Calculated properties

## interstitial C at the asymmetric 31° grain boundary (-5 -3 4)/(-3 2 1) in θ-CuAl2, site ranked 68 of 95 from the most stable by a learned potential, 0.91 solute atoms per nm²
r2SCAN results
remark: not checked against measurements; it moved off that site as it relaxed
segregation energy ΔE_seg from the energetically preferred site in bulk CuAl₂ (negative = attractive): -0.16 eV